DFT results

Ag3NbS4 (space group No. 215) / r2SCAN+rVV10 / density: 4.21 g/cm³ / energy above competing phases: 41 meV/atom / cohesive energy: 4.08 eV/atom
diaspore (aluminum oxyhydroxide) (space group No. 62) / r2SCAN meta-GGA / density: 3.38 g/cm³ / energy above competing phases: -22 meV/atom / cohesive energy: 5.40 eV/atom; vs experiment: density 3.4 g/cm³ (diaspore, specific gravity)
CaHf2Ge2H (space group No. 115) / DFT (PBE) / density: 7.37 g/cm³ / energy above competing phases: 277 meV/atom / cohesive energy: 4.46 eV/atom / states at Fermi level: 0.59 per eV per atom
fluorite-type AuIn2 / DFT (PBE) / density: 9.47 g/cm³ / energy above competing phases: -102 meV/atom / cohesive energy: 2.80 eV/atom / states at Fermi level: 0.34 per eV per atom; vs experiment: density 10.3 g/cm³
YTeCl (space group No. 11) / vdW-DF-cx / density: 4.26 g/cm³
HeTi8C4 (space group No. 166) / r2SCAN meta-GGA / density: 4.40 g/cm³ / cohesive energy: 5.70 eV/atom / states at Fermi level: 0.704 per eV per atom
Ba4Ac2Al9H (space group No. 5), no spin / r2SCAN meta-GGA / density: 4.82 g/cm³ / cohesive energy: 3.47 eV/atom / states at Fermi level: 0.331 per eV per atom
SrCuSb (space group No. 194) / r2SCAN+rVV10 / density: 5.88 g/cm³ / energy above competing phases: -56 meV/atom / cohesive energy: 3.79 eV/atom
AcPtSn (space group No. 62) / r2SCAN+rVV10 / density: 11.75 g/cm³ / energy above competing phases: 21 meV/atom / cohesive energy: 5.55 eV/atom / states at Fermi level: 0.74 per eV per atom
Ba5Cd4Zn6O15 (space group No. 71) / r2SCAN meta-GGA / density: 6.81 g/cm³ / energy above competing phases: 34 meV/atom / cohesive energy: 4.12 eV/atom
NaCaPtSn (space group No. 216) / r2SCAN meta-GGA / density: 7.53 g/cm³ / energy above competing phases: 151 meV/atom / cohesive energy: 3.63 eV/atom / states at Fermi level: 0.52 per eV per atom
Pr2YPt2 (space group C2/m) / r2SCAN meta-GGA / density: 9.51 g/cm³ / energy above competing phases: 33 meV/atom / states at Fermi level: 0.80 per eV per atom
PbSiO4 (space group I41/amd) / r2SCAN+rVV10 / density: 7.20 g/cm³ / cohesive energy: 5.15 eV/atom
ThPtZn (space group No. 62) / r2SCAN meta-GGA / density: 13.09 g/cm³ / energy above competing phases: 12 meV/atom / cohesive energy: 5.33 eV/atom / states at Fermi level: 0.52 per eV per atom
LiThSnSb (space group No. 129) / r2SCAN+rVV10 / density: 7.80 g/cm³ / energy above competing phases: -27 meV/atom / cohesive energy: 4.35 eV/atom / states at Fermi level: 0.15 per eV per atom
KPtSb (space group No. 194) / DFT (PBE) / density: 6.28 g/cm³ / energy above competing phases: 16 meV/atom / cohesive energy: 3.42 eV/atom / states at Fermi level: 0.80 per eV per atom
ThCr2Si2-type TlCo2S2 / r2SCAN meta-GGA / density: 6.81 g/cm³ / energy above competing phases: 54 meV/atom / cohesive energy: 3.87 eV/atom / states at Fermi level: 0.39 per eV per atom
CaRhGe (space group Pnma) / DFT (PBEsol) / density: 6.46 g/cm³ / states at Fermi level: 0.49 per eV per atom
molybdenum dihydride (space group No. 225) / r2SCAN+rVV10 / density: 7.72 g/cm³ / cohesive energy: 3.50 eV/atom / states at Fermi level: 0.38 per eV per atom
witherite (BaCO3) (space group Pnma) / r2SCAN+rVV10 / density: 4.39 g/cm³ / energy above competing phases: -390 meV/atom / cohesive energy: 6.19 eV/atom; vs experiment: density 4.308 g/cm³ (witherite, calculated from unit cell)
ScNi3 (space group R-3m) / r2SCAN meta-GGA / density: 7.12 g/cm³ / energy above competing phases: -9 meV/atom / cohesive energy: 4.90 eV/atom / states at Fermi level: 0.81 per eV per atom
LaCCl (space group No. 12) / r2SCAN+rVV10 / density: 4.47 g/cm³ / energy above competing phases: 33 meV/atom / cohesive energy: 5.96 eV/atom / states at Fermi level: 0.35 per eV per atom
breithauptite (nickel antimonide) (space group No. 194) / DFT (PBE) / density: 8.49 g/cm³ / cohesive energy: 3.98 eV/atom / states at Fermi level: 0.55 per eV per atom; vs experiment: density 8.639 g/cm³ (breithauptite, niccolite type, 298 K, X-ray diffraction)
zinc hypophosphite (space group No. 51) / r2SCAN+rVV10 / density: 2.63 g/cm³ / energy above competing phases: 47 meV/atom / cohesive energy: 3.91 eV/atom